Simulation summary

A substitutional ruthenium impurity at the aluminum site (Ru_Al) in alpha-aluminum(III) oxide (R-3c) (charge +2, spin 3/2, about C3 symmetry, nucleus: Al with 6 O at 1.80 to 2.08 Å, 2.74 Å from the atom with the most spin) was studied in PBEsol on HSE06 geometries (remark: the isotropic part lacks core polarization), where its isotropic ²⁷Al HFCC equals 1.93 MHz and its b(²⁷Al) = (A_∥ − A_iso)/2 equals 0.83 MHz.
Within HSE06, a pair made of a substitutional zinc impurity at the aluminum site and a vacancy on the aluminum sublattice (Zn_Al–V_Al) in aluminium nitride (charge -1, spin 3/2, about Cs symmetry, nucleus: Al with 4 N at 1.86 to 1.89 Å, 5.02 Å from the atom with the most spin, mean of 2 alike) (remark: the isotropic part lacks core polarization) is found to have an isotropic ²⁷Al HFCC of -9.20 MHz and a b(²⁷Al) = (A_∥ − A_iso)/2 of 0.36 MHz.